{"compound": "ScCsP₂Se₇", "space_group": "C2, No. 5", "method": "r2SCAN+rVV10", "Sc quadrupolar coupling magnitude [MHz]": 6.15, "highest Sc NQR frequency [MHz]": 1.26, "electric field gradient Vzz at P [×10²¹ V/m²]": 2.59, "ηQ(P)": 0.13}
{"compound": "Ir₅Ru₄", "space_group": "I4/mmm, No. 139", "method": "r2SCAN", "electronic DOS at the Fermi energy [per eV per atom]": 0.87}
{"compound": "Au₂Sc₈C₃N₃", "space_group": "P3̄m1, No. 164", "method": "r2SCAN", "imaginary part of the dielectric constant due to interband transitions at 0.5 eV": 58, "imaginary part of the dielectric constant due to interband transitions at 0.75 eV": 37, "imaginary part of the dielectric constant due to interband transitions at 1 eV": 24, "imaginary part of the dielectric constant due to interband transitions at 1.25 eV": 19, "imaginary part of the dielectric constant due to interband transitions at 1.5 eV": 14, "imaginary part of the dielectric constant due to interband transitions at 2 eV": 14}
{"compound": "Bi₂Y₄TeSe", "space_group": "P2/m, No. 10", "method": "r2SCAN+rVV10", "average Bader volume of Y [Å^3]": 17.1, "average Bader volume of Bi [Å^3]": 42.9, "average Bader volume of Te [Å^3]": 40.5, "average Bader volume of Se [Å^3]": 34.8}
{"compound": "Ag₂CuLa₃", "space_group": "P4/mmm, No. 123", "method": "r2SCAN", "Re(ε) at 633 nm": -3.0, "imaginary relative permittivity (2nk) at 633 nm": 12}
{"compound": "W₃VCs₂O₁₂", "space_group": "R3̄m, No. 166", "method": "r2SCAN+U", "first-neighbor distance r(W–O) [Å]": 1.87, "first-neighbor distance r(V–O) [Å]": 1.91, "first-neighbor distance r(Cs–O) [Å]": 3.21}
{"compound": "SnUCl₆", "space_group": "P3̄1c, No. 163", "method": "r2SCAN+U", "saturation magnetisation μ_0M_s [T]": 0.095}
{"compound": "LiLa3B2O8", "space_group": "P-3m1", "method": "r2SCAN", "electric field gradient Vzz at Li [×10²¹ V/m²]": -0.069, "ηQ(Li)": 0.00, "Li quadrupolar coupling magnitude [MHz]": 0.067, "highest Li NQR frequency [MHz]": 0.033, "electric field gradient Vzz at B [×10²¹ V/m²]": -0.39, "ηQ(B)": 0.00}
{"compound": "PdScAs", "space_group": "P6₃mc, No. 186", "method": "r2SCAN", "mean atoms-in-molecules (AIM) charge on Sc [e]": 1.64, "mean atoms-in-molecules (AIM) charge on Pd [e]": -0.74, "mean atoms-in-molecules (AIM) charge on As [e]": -0.89}
{"compound": "InNp2F8", "space_group": "C2/m", "method": "r2SCAN+U", "magnetization M [μB per atom]": 0.00}
{"compound": "germanium(IV) chloride", "space_group": "P2₁/c, No. 14", "method": "r2SCAN+rVV10", "electric field gradient Vzz at Ge [×10²¹ V/m²]": -0.21, "ηQ(Ge)": 0.98, "Ge quadrupolar coupling magnitude [MHz]": 1.02, "highest Ge NQR frequency [MHz]": 0.156}
{"compound": "SnRhBa", "space_group": "P2₁/c, No. 14", "method": "r2SCAN", "lightness in the CIE L*a*b* color space": 73, "a* coordinate in CIELAB color space": 1, "CIELAB b*": 3, "CIELAB chroma C*": 3}
{"compound": "Ta3Ru2", "space_group": "P4/mmm", "method": "r2SCAN", "computed band gap including spin-orbit coupling [eV]": 0.00}
{"compound": "kermesite (antimony oxysulfide)", "method": "r2SCAN+rVV10", "computed aV (lowest direct gap) [eV]": 1.17, "inverse volume compressibility [GPa]": 23.2}
{"compound": "RuN₄H₁₄S₂O₆", "space_group": "P2₁/c, No. 14", "method": "r2SCAN+rVV10", "n-type DOS effective mass [mₑ]": 0.60, "300 K effective density of conduction-band states NC [cm^-3]": 1.2e+19, "splitting between the lowest and second-lowest conduction bands [eV]": 0.57, "effective hole mass for density of states calculations [mₑ]": 34, "NV (300 K) [cm^-3]": 4.9e+21, "splitting of the top two valence bands [eV]": 0.00}
{"compound": "LaYIn", "space_group": "I4mm", "method": "r2SCAN", "ħω_p [eV]": 2.70, "RMS Fermi velocity [×10⁵ m/s]": 3.78, "figure of merit ρ0λ [×10⁻¹⁶ Ω m²]": 29.4, "ħω_p,min [eV]": 1.17, "maximum Drude plasma frequency [eV]": 3.20, "best-axis ρλ [×10⁻¹⁶ Ω m²]": 21.4}